Calculated properties

porous carbon-doped oxide (SiCOH) with a methyl-to-silicon ratio of 2:3 (Si27C18O45H54 supercell), reaction Si-CH3 + NH3 → Si-NH2 + CH4 of one molecule with one Si-CH3 bond, one bond chosen as representative, 1.83 Å long, coordination 3 O + 1 C at the attacked Si and 3 H + 1 Si at the leaving C, angles to the bond at that C 110°, 110°, 112° by r2SCAN+rVV10 (remark: the glass is a bond-switching model) → zero-point energy correction to the pre-reaction complex energy (relative to the free gas and the empty glass) 0.05 eV, zero-point vibrational energy (ZPVE) correction to the saddle-point energy relative to the free molecule and the gas-free glass -0.06 eV, ZPE of products minus ZPE of reactants (free gas and empty glass as reactants, by-product removed to the gas phase) 0.00 eV
a-In–Ga–Zn–O with cation ratio In:Ga:Zn = 1:1:2, In atom (bonded to 4 O; 3.56 Å from the defect) at interstitial H (charge +1; as a hydroxyl; nearest metals Ga at 2.4 Å, Zn at 2.5 Å, Ga at 3.2 Å, In at 3.3 Å and In at 3.6 Å) by r²SCAN (remark: such values missed their lab check, which had only other elements; a learned potential made the glass) → ¹¹⁵In quadrupolar coupling constant C_Q 140 MHz, η (EFG) 0.32
a single Co adatom on bare NiSi(010), in the setting Pnma, whose b is the shortest axis by transition-state theory on rev-vdW-DF2 with r2SCAN+rVV10's prefactor (remark: the same calculation in r2SCAN+rVV10 missed its lab check on barriers; functionals disagree on its spin; the thin slab distorts; the surface is metastable, as it has a lower form; the prefactor is assumed, and may be tenfold off) → hopping rate per path in the second easiest direction at 25 °C 1.4e-28 s⁻¹, hopping rate per path in the second easiest direction at 100 °C 2.2e-20 s⁻¹, hopping rate per path in the second easiest direction at 250 °C 4.8e-11 s⁻¹, hopping rate per path in the second easiest direction at 400 °C 7.2e-06 s⁻¹
adsorbate-free W(110), intact adsorbed SiF4, coverage = 0.88/nm2 by r2SCAN on r2SCAN+rVV10 geometries (remark: partly dissociated, with a bond stretched by over 18%; at best metastable, as a reacted form is lower) → work function with the adsorbate present 5.36 eV
gas-phase dissociative ionization e⁻ + GaEtCl → GaCl + C2H5⁺ + 2 e⁻ by B2GP-PLYP-D3(BJ)//ωB97X-D3(BJ) (remark: not checked against measurements) → thermodynamic threshold (T = 0 K) 8.77 eV
SiGe (F-43m) with Tl on 6.25% of the Ge sites (1.5×10²¹ cm⁻³), ordered alloy, periodic array of neutral dopants, at the undoped r2SCAN lattice, no spin-orbit coupling by LAK on r2SCAN geometries (remark: not checked against measurements) → E_VBM − EF 0.385 eV, εc − εF 1.276 eV
a-In–Ga–Zn–O with cation ratio In:Ga:Zn = 1:3:6, Zn atom (bonded to 4 O at 1.90 to 2.08 Å), quenched structure 2, no defects by r²SCAN (remark: such values missed their lab check; a learned potential made the glass) → C_Q (e²qQ/h) of ⁶⁷Zn 20.4 MHz, η (EFG) 0.08
clean ruthenium (0001) surface, reaction AlEt3 → AlEt2* + Et* (AlEt3 = triethylaluminium) at a full inhibitor layer of aniline (bound by aniline → C6H6N* + ½ H2; 1.9 per nm²), surface cell area 1.57 nm², p = 10 Pa by transition-state theory on optB88-vdW//r2SCAN+rVV10 (remark: not checked against measurements; from a constrained structure, not a true saddle; with estimated vibrations) → Arrhenius activation energy Ea with the adsorbed state as initial state, T = 250 °C 0.89 eV, log k (base 10, k in s⁻¹) for the surface reaction from the adsorbed state at 250 °C 4.5, log kb (base 10, backward reaction, s⁻¹) at 250 °C 1.9, log10 of the reaction probability at 250 °C -0.1
atomic chlorine adsorbed on L12-structured Al3Zr(111) at one atom per cell, lateral cell area of 116 Å² by r²SCAN → mean Al-Cl bond length between added atoms and substrate 2.54 Å, mean Zr-Cl bond length between added atoms and substrate 2.70 Å
Co/Si-terminated CoSi(100) with adsorbed SiClI2 by rev-vdW-DF2 → nearest-neighbour Si_ads–Co_surf distance 2.18 Å, nearest-neighbour I_ads–Co_surf distance 2.61 Å, Cl–Si bond distance in the adsorbate 2.09 Å, longest Si–I bond in the adsorbed species 2.83 Å
2H-MoTe2 [P63/mmc], H on Te's site by r2SCAN+rVV10 → net atomic charge of H from Bader analysis, defect charge state +1 -0.47 e, net atomic charge of H from Bader analysis, defect charge state 0 -0.43 e
α-cristobalite SiO2(101) surface with 4.9 single silanol groups per nm², band of the symmetric C-H stretch of CH2 bonded to two C (one mode per cell) at the reacting site after the step O-H* + Ru(EtCp)(dmpd) → O-Ru(EtCp)* + Hdmpd (dmpd = 2,4-dimethylpentadienyl), lateral cell size 1.6 nm² by r2SCAN+rVV10 (remark: the product may have lower forms) → average length of the stretching bonds 1.099 Å, bond-projected interatomic force constant in Cartesian coordinates 28.1 eV/Å²
wurtzite Ga0.75Sc0.25N with Y on 8.33% of the cation sites, stress-free, one quasi-random Ga32Sc12Y4N48 cell, single domain by PBEsol (remark: the same calculation in r2SCAN+rVV10 missed its lab check) → piezo coefficient d33 16.0 pm/V, piezo coefficient d31 -6.1 pm/V, piezo coefficient d15 -4.1 pm/V, d33,f (clamped film, along c) 9.25 pm/V
intermediate in the aqueous oxidation of the Si-Ge bond of SiH2F-GeH3 (a cluster model of SiGe) by peracetic acid, 3 further explicit waters, etchant at 1 mol/L, multistep oxidation; at this point: adduct by ωB97M-V/SMD//B3LYP-D4 → Si–Ge(leaving group) Wiberg bond index 0.94, charge of the central Si in Knizia's intrinsic atomic orbital scheme 0.96 e, net atomic charge of the leaving Ge from IAO population analysis 0.15 e, new-bond Si–O Wiberg index 0.37
wurtzite zinc monoxide [P6_3mc], Pt-on-Zn substitution (PtZn), charge +1, spin 1/2, about Cs symmetry, nucleus: O with 4 Zn at 1.98 to 1.99 Å, 3.4 Å from the atom with the most spin by DD-PBE0 on HSE06 geometries → ¹⁷O isotropic hyperfine coupling constant -11.7 MHz, ¹⁷O axial hyperfine parameter b with A∥ = a + 2b -2.40 MHz, oxygen-17 quadrupole coupling constant (QCC) 0.49 MHz, ∫(ρ↑ − ρ↓) dV over the atom's Voronoi cell 0.018 electrons
Cu self-adatom on Cu(100) with 25 at.% Ir in the outermost layer by PBEsol (remark: not checked against measurements; the adatom is partly embedded, or the surface buckles under it; probably depends on the cell's size; the added element's arrangement is assumed) → E_exch, barrier for swapping with a top-layer atom 0.758 eV
unsupported (001) nanosheet comprising 6 cationic layers of orthorhombic Pca21-Hf0.5Zr0.5O2, polarized along c, alternating planes of hafnium and zirconium, ion pairs added at 1 per 26 Å², F⁻ on the positive face and H⁺ on the negative face by r2SCAN on r2SCAN+rVV10 geometries (remark: not checked against measurements) → specific surface energy (mean of both faces, relative to the crystal and free HF at 0 K) 1.19 J/m², energy above the monoclinic bulk (space group P21/c), with HF referenced to the free molecule at 0 K 381.4 meV per cation, bulk energy difference ΔE, parent phase minus monoclinic (P21/c) phase 55.3 meV per cation
gas-phase ion-pair formation e⁻ + InMe(dmp) → In(dmp)⁺ + CH3⁻ + e⁻, dmp: 3-dimethylaminopropyl by ωB97M-V//ωB97X-D3(BJ) (remark: not checked against measurements) → thermodynamic threshold (T = 0 K) 7.59 eV
AbA BaB AbA BaB AbA stacking polytype of 5-layer MoS2, site order: bottom to top, uppercase = anion by LDA (remark: not checked against measurements) → a (fixed at the monolayer value) 3.120 Å, potential step ΔV (upper minus lower vacuum) 0.0 mV, P_2D (out of plane, positive upward) 0.000 pC/m
β-Ga2O3(010) slab with a fluorinated surface holding 11.6 F per nm², ligand transfer F* + GaCl3 → Cl* + GaFCl2, which hands Cl to a top Ga atom (originally bonded to 3 F and 2 O), lateral cell area of 1.37 nm² by rev-vdW-DF2//r2SCAN+rVV10 (remark: r2SCAN+rVV10 missed its lab check on barriers; a higher saddle may lie on the way; a lower path may exist; the ligand ends on another atom; the surface is metastable, as it has a lower form) → effective barrier including desorption, defined as the largest rise from any state to a later state 1.58 eV
fluorite-type cobalt disilicide by PBEsol (remark: not checked against measurements) → G/A (ballistic) across (001) 0.805 ×10¹⁵ S/m², G/A (ballistic) across (110) 0.806 ×10¹⁵ S/m², G/A (ballistic) across (111) 0.835 ×10¹⁵ S/m², direction-averaged specific Sharvin conductance 0.814 ×10¹⁵ S/m²
gaseous NbOF3, name: trifluorooxoniobium by ωB97M-V//ωB97X-D3(BJ) (remark: not checked against measurements) → vertical ionization potential 13.10 eV, adiabatic ionisation potential (AIP) 12.12 eV, vertical electron affinity (VEA) 0.10 eV, electron affinity (adiabatic) 1.17 eV, vertical electron detachment energy of the anion 2.19 eV
Al-terminated Al3Ta(110) with subsurface interstitial O, 3 O adatoms per cell (4.3 nm⁻²), the most weakly bound one moved to its preferred site between 2.15 and 5 Å deep while the rest remain adsorbed by rev-vdW-DF2 → vertical offset of O above the highest atoms of the clean substrate -3.85 Å, O–Al NN distance 1.95 Å, O–Ta NN distance 2.12 Å, distance from O to its nearest O neighbor in the adlayer 5.31 Å, Bader effective charge of O -1.85 e
RhH(CO)4/HCOOH thermal ALD process for Rh on Rh(111), doses: 10 Pa for 2 s then 100 Pa for 10 s, with 5 s purges by a mean-field microkinetic model on optB88-vdW//rev-vdW-DF2 (worse than guessing on published processes) (remark: this model missed its lab check; the model has no sink for the precursor's carbon, so any that stays limits growth) → lowest deposition temperature within the ALD window, scanned from 50 to 400 °C 50 °C
gas-phase dissociative ionization e⁻ + NHEt → CH2=NH + CH3⁺ + 2 e⁻, parent molecule: ethylaminyl radical by PBE0-D3(BJ)//ωB97X-D3(BJ) (remark: not checked against measurements) → thermodynamic threshold (T = 0 K) 11.05 eV
TiN(001)/monoclinic HfO2(010)/TiN(001) capacitor with excess oxygen (7.5 atoms/nm²), O atom (bonded to 3 Hf at 1.99 to 2.23 Å; 2.2 Å from the defect's centre; 3.8 Å into the monoclinic HfO2(010) from the electrode's outer plane) at an O vacancy (1.6 Å into the monoclinic HfO2(010) from the electrode's outer plane) in a stack by r2SCAN ΔSCF (remark: atoms' shifts narrowly missed their lab check; one small model of the interface; a lower structure may be missing; the shift's zero is unsure by a few tenths of an eV) → O 1s binding energy shift referenced to the average in defect-free monoclinic HfO2(010) at 3–5.5 Å from the metal 0.34 eV
orthorhombic titanium monosilicide [Pnma], interstitial H atom (H_{i}) by r²SCAN → defect relaxation volume (192-site supercell) 1.0 Å3, d_min(defect–Ti) 1.96 Å, Bader charge on the H point-defect atom -0.55 e
ceria (ceric oxide) [Fm-3m], Nb-on-Ce substitution (NbCe), using elemental reference phases for the atomic chemical potentials by HSE06 (remark: a hybrid suits this metal reservoir poorly; not checked against measurements) → defect formation energy at mid-gap 2.12 eV, favoured charge state with the Fermi energy at the middle of the band gap 1 e, charge-state +1 formation energy (EF at the VB maximum) 0.30 eV
a-In–Ga–Zn–O with cation ratio In:Ga:Zn = 1:3:2, In atom (bonded to 6 O at 2.11 to 2.41 Å), quenched structure 5, no defects by r²SCAN (remark: such values missed their lab check, which had only other elements; a learned potential made the glass) → ¹¹⁵In quadrupolar coupling constant C_Q 214 MHz, η (EFG) 0.67
noncentrosymmetric orthorhombic Pca2₁ polymorph of Hf0.5Zr0.5O2, Hf16Zr16O64 SQS (one configuration), (111) film strained biaxially by -3%, collective polarization reversal, anions crossing the cation planes, Pbcm-mediated by r²SCAN (remark: the same calculation in r2SCAN+rVV10 missed its lab check; real films switch at far lower fields) → intrinsic coercive field from the maximum slope of the switching path, forward 16.9 MV/cm, ideal coercive field from the steepest point of the switching energy profile, backward 16.5 MV/cm
indium gallium oxide (amorphous, 1 In per 1 Ga), H atom (neighbours In at 1.95 Å (which has 5 O); nearest O at 2.05 and 2.26 Å) with the most spin in its sphere at interstitial H (charge 0; as H on metal; nearest metals In at 1.9 Å, Ga at 2.3 Å, In at 2.5 Å, Ga at 2.9 Å and In at 3.1 Å) by r²SCAN (remark: a learned potential made the glass; the structure isn't a minimum in HSE06; this form is never the stable one in HSE06) → s-channel spin population in the atom's projector augmented-wave sphere 0.246 electrons
a-In–Ga–Zn–O with cation ratio In:Ga:Zn = 4:2:3, In atom (neighbours O at 2.19, 2.19, 2.20, 2.23 and 2.24 Å; H at 1.83 Å; nearest metal Ga at 2.95 Å; 1.83 Å from the defect) at an O vacancy holding one H (charge -1; as H on metal; the missing O was bonded to 3 In; nearest metals In at 1.4 Å, In at 2.1 Å, In at 2.3 Å, Zn at 2.9 Å and Zn at 3.3 Å) by r²SCAN (remark: not checked against measurements; a learned potential made the glass; it may ionize in a larger cell; metals trap two of the electrons, and in HSE06 such forms are almost never as stable as charge +1; without the cell's charged background, about 0.2 eV higher per unit of positive charge; with the core hole its sign may differ) → In 1s binding energy shift in the initial-state approximation, relative to the In mean in the pristine film -0.06 eV, initial-state In 1s core-level binding energy shift relative to the same atom in the defect-free structure -0.16 eV